Computed values

Formula  Symmetry  System  Theory  Remark  Result
two-atom system of uncharged In and W in free space  -  energies in the center-of-mass system, collision at zero impact parameter, lowest state found  scalar-relativistic PBE0  not checked against measurements; lacks spin-orbit coupling, which matters here  distance of closest approach (at 1 eV) 2.170 Å; distance of closest approach (at 3 eV) 2.029 Å; distance of closest approach (at 10 eV) 1.794 Å; distance of closest approach (at 30 eV) 1.530 Å; distance of closest approach (at 100 eV) 1.237 Å
CH3OH(ads) → CH2OH(ads) + H(ads) on Al-terminated Al3Ti(110)  -  -  rev-vdW-DF2  -  C-H distance in the transition state (breaking bond) 1.51 Å; magnitude of the transition state's imaginary frequency (rigid slab) 1349 cm-1; net Bader charge on the adsorbate in the transition state -0.86 e; zero-point correction to the forward barrier -0.17 eV
elemental ruthenium  P6_3/mmc  Mo substituting for Ru at an ⟨a⟩-type edge dislocation on the prismatic plane, b = 1/3⟨11-20⟩, line direction [0001], slip plane (1-100), one defect per 8.5 Å of dislocation line  DFT (PBEsol)  -  distance from Mo to its nearest atom (at the core) 2.6 Å; Löwdin charge of Mo (at the core) 0.18 e; distance of its best site from the core's centre 1.6 Å; excess Voronoi volume of its best site in the clean core 21.2 %
dissociative (e,2e) reaction of gas-phase Ta(CF3)F4 leading to neutral Ta(CF3)F3 and the F⁺ ion  -  -  r2SCAN-D4//ωB97X-D3(BJ)  not checked against measurements  thermochemical threshold energy at 0 K 23.64 eV
a-InGaZnO4 at a low density of 5.53 g/cm³  -  O atom (bonded to 3 In and 1 Zn; 2.82 Å from the defect) at an O vacancy holding one H (charge -1; as H on metal; the missing O was bonded to 3 In and 1 Ga; nearest metals Ga at 2.0 Å, In at 2.2 Å, In at 2.3 Å, In at 2.7 Å and In at 3.0 Å)  LAK on r2SCAN geometries  such values missed their lab check; a learned potential made the glass; metals trap two of the electrons, and in HSE06 such forms are almost never as stable as charge +1  quadrupole coupling C_Q of ¹⁷O 1.58 MHz
clean Al(111) surface  -  Mo atom (in MoO2; bonded to 2 O, and to 9 Al of the surface) of the adsorbed product of the step MoO2Cl* → MoO2* + Cl* (earlier: MoO2Cl2 dissociates at its bond to Cl), adsorbed at a surface density of 0.91 × 10¹⁴ per cm²  r2SCAN on r2SCAN+rVV10 geometries  the product may have lower forms  Bader charge of Mo (ground state) -1.45 e; Bader charge of Mo (with the core hole, counting its charge) -1.90 e; adsorbate's gain of Bader electrons with the core hole (which overstates the charge transfer) 1.43
amorphous SiO2 surface bearing 4.1 OH groups per nm²  -  reaction O-H* + Mo(NtBu)2(NMe2)2 → O-Mo(NtBu)2(NMe2)* + HNMe2 (Mo(NtBu)2(NMe2)2 = bis(tert-butylimido)bis(dimethylamido)molybdenum) at a full inhibitor layer of acetic acid (bound by AcOH + OH* → C2H3O2* + H2O; 3.4 per nm²), surface cell area 1.45 nm²  optB88-vdW//r2SCAN+rVV10  not checked against measurements; one patch of a glass that a learned potential made; the separated products may be too high; the slab has a lower form  reaction energy (from the separated reactants to the separated products) -0.43 eV
Ge (Fd-3m) with Al on 0.463% of the Ge sites (2.0×10²⁰ cm⁻³)  -  periodic array of neutral dopants, at the undoped r2SCAN lattice, no spin-orbit coupling, conduction band edge taken at L  r2SCAN meta-GGA  the same calculation in HSE06 missed its lab check  rise of the absorption edge (undoped host with as many holes in rigid bands) 0.346 eV; optical effective mass (undoped host with as many holes in rigid bands) 0.260 m_e; unscreened plasma energy (undoped host with as many holes in rigid bands) 1.04 eV
CH2NH2(ads) → CH2NH(ads) + H(ads) on Si-terminated NbSi2(10-12)  -  -  rev-vdW-DF2  not checked against measurements  reaction energy (each species adsorbed separately) -0.08 eV
extra Na atom in amorphous SiO2 with one OH group per six Si  -  q = +1, cell-to-cell mean  PBEsol on r2SCAN geometries  not checked against measurements; the glass is a bond-switching model  barrier to migrate 10 Å from its lowest site 0.52 eV
elementary step H2* + O* → OH* + H* on tetragonal MoSi2(112) with Si termination  -  -  harmonic transition-state theory on optB88-vdW//rev-vdW-DF2  the same calculation in rev-vdW-DF2 missed its lab check on barriers; the surface itself rearranges  log10 of the forward rate constant in s⁻¹ (200 °C, per site at unit coverages) 0.9; log10 of the forward rate constant in s⁻¹ (300 °C, per site at unit coverages) 2.4; log10 of the forward rate constant in s⁻¹ (400 °C, per site at unit coverages) 3.4; log10 of the backward rate constant in s⁻¹ (300 °C, per site at unit coverages) -1.5
gas-phase reaction GaH2(OEt) → GaH(OEt) + H  -  -  CCSD(T)//PBE0-D3(BJ)  not checked against measurements  bond dissociation enthalpy at 298 K 338.1 kJ/mol
amorphous Al2O3 surface bearing 7.2 OH groups per nm²  -  inhibitor layer of pivalic acid (bound by tBuCOOH + OH* → C5H9O2* + H2O), surface cell area 1.11 nm², 0.9 molecules nm⁻²  r2SCAN+rVV10  one patch of a glass that a learned potential made; the slab has a lower form  mean length of the O-Al bonds to the surface 2.04 Å; mean Bader charge of a molecule's largest adsorbed fragment -0.89 e; change in the cell's dipole moment from the uninhibited surface (positive if its positive end points outward) 0.41 e Å
a-In–Ga–Zn–O with cation ratio In:Ga:Zn = 4:1:1  -  In atom (neighbours O at 2.04, 2.07, 2.13 and 2.15 Å; nearest metal Zn at 3.14 Å; 2.51 Å from the defect) at an O vacancy holding one H (charge 0; as H on metal; the missing O was bonded to 1 In and 2 Ga; nearest metals In at 1.9 Å, Zn at 2.0 Å, In at 2.4 Å, In at 2.5 Å and Ga at 3.4 Å)  r2SCAN meta-GGA  not checked against measurements; a learned potential made the glass; the structure isn't a minimum in HSE06; this method's Ga and In couplings were 30 to 70% too small in two measured radicals; the isotropic part lacks core polarization; this form is never the stable one in HSE06  isotropic ¹¹⁵In hyperfine coupling -36.7 MHz; principal ¹¹⁵In hyperfine value (smallest in size) -25.9 MHz; principal ¹¹⁵In hyperfine value (middle in size) -40.5 MHz; principal ¹¹⁵In hyperfine value (largest in size) -43.8 MHz
LaScO3 (perovskite)  -  film orientation (110), biaxial strain -2%, space group Pnma (No. 62), pseudocubic frame with a ≤ b, single domain, temperature 0 K, constant strain  r2SCAN+rVV10 with PBEsol's Born charges and ε∞  not checked against measurements  mean static permittivity 27.1; static permittivity normal to the film 27.4; static permittivity along a 27.8; static permittivity along b 27.8; static permittivity along c 25.5
amorphous MoO3 with 4.1 OH/nm² (model of the native oxide on Mo)  -  reaction [C2H5O]* + MoCl5 → Cl* + [C2H5O]MoCl4 at a full inhibitor layer of ethanol (bound by EtOH + OH* → C2H5O* + H2O; 3.4 per nm²), surface cell area 1.46 nm²  HSE06-D3(BJ)//r2SCAN+rVV10  not checked against measurements; in the adsorbed product the ligand only bridges to the surface; one patch of a glass that a learned potential made  reaction energy (from the separated reactants to the adsorbed products) -1.13 eV